{"formula": "Mg2WO5", "sg": "Cmcm", "case": "(100) face, Mg2WO5-terminated, with Mg2WO5 beneath, from the bulk band edges", "xc": "hybrid DFT (HSE06)", "ionization energy [eV]": 7.88}
{"formula": "sorensenite (Na4Be2SnSi6O18·2H2O)", "case": "(100) face, terminated by half a layer of Be, with 2 O beneath, from the bulk band edges", "xc": "hybrid DFT (HSE06)", "ionization energy [eV]": 8.07}